When Sc6Ru4FeCo (P4/mmm) is calculated with PBEsol, the density of states within about 0.4 eV of the Fermi level is 0.865 states/eV per atom, the spin polarisation near the Fermi level is -21.79 % and the largest spin moment on one atom is 1.737 μB. When PtFeSc4 (P4/mmm, no. 123) is calculated with LDA (remark: doubtful: it includes the strain energy of another functional's geometry), the energy of formation is -0.45 eV per atom. When In2Rh8TiHf5 (P2/m, no. 10) (biaxially strained by +2.4% in the (100) plane) is calculated with r2SCAN, the calculated band gap is 0.00 eV. We ran PBEsol on PtCr (P4/mmm, no. 123) (-2% axial strain in the [001] direction) and found that its net moment is 0.00 μB per atom. We ran LDA on PtPd2Y3Li3Si3 (Cm, no. 8) (Cm-type ordering) (remark: doubtful: it includes the strain energy of another functional's geometry) and found that its energy of formation is -0.80 eV per atom. When SnWO5 (C2) is calculated with LDA, the calculated smallest direct gap is 2.315 eV. We ran PBEsol on PbSnCu5 (P4/mmm, no. 123) and found that its energy of formation is 0.17 eV per atom. When La4As2SbBi (P2/m, no. 10) is calculated with HSE06, the calculated band gap is 0.00 eV. We ran PBEsol on VGe2 (I4/mmm, no. 139) (remark: doubtful: two programs disagree under PBEsol) and found that its extinction coefficient at 589 nm is 3.085. When Co4VHf3 (P4/mmm, no. 123) is calculated with HISS, the density of states within about 0.2 eV of the Fermi level is 0.236 states/eV per atom, the spin polarisation near the Fermi level is 70.86 % and the largest spin moment on one atom is 1.681 μB. We ran MACE-MPA-0 (machine-learned potential) on SrCu3Sn4O12 (Im-3) and found that its energy of formation is -1.58 eV per atom. When AlB2-type NbB2 (P6/mmm) (+3.6% biaxial strain in the (10-10) plane) is calculated with HSE12s, the density of states within about 0.2 eV of the Fermi level is 0.325 states/eV per atom and the mean Fermi velocity is 9.015 10⁵ m/s. We ran MS1 on CuMg2 (P-3m1, no. 164) and found that its density of states within about 0.2 eV of the Fermi level is 0.358 states/eV per atom. When ZrW3S8 (P-6m2, no. 187) is calculated with LDA, the volume is 17.7 Å³ per atom. We ran r2SCAN on ZrTiV3Ni (R3m) and found that its density of states within about 0.2 eV of the Fermi level is 0.924 states/eV per atom. When C10H10AuN2Te8 (P-1, no. 2) is calculated with rev-vdW-DF2, the energy of formation is 0.25 eV per atom. We ran PBEsol on NbTiCrN3 (P3m1, no. 156) and found that its calculated band gap is 0.00 eV. When Ni2Ge (P4/nmm, no. 129) (biaxially strained by +1% in the (001) plane) is calculated with MACE-MPA-0 (machine-learned potential), the volume is 12.6 Å³ per atom. We ran r2SCAN on CdB2O4 (Cccm, no. 66) and found that its mean electron mass is 0.51 electron masses. When UCs2I6 (P-3m1, no. 164) is calculated with M06-SX, the net moment is 0.22 μB per atom. We ran MACE-MPA-0 (machine-learned potential) on Mn2AlGaN (P4/mmm) and found that its energy of formation is -0.36 eV per atom. We ran PET-OMat-S (machine-learned potential) on ScSnN (P-6m2) (at 10 GPa) and found that its volume is 16.1 Å³ per atom. When PbHgSe2 (C2/m) is calculated with AM05, the density of states within about 0.2 eV of the Fermi level is 0.167 states/eV per atom. When AlCaBr6 (Fm-3m, no. 225) is calculated with AM05, the volume is 37.2 Å³ per atom.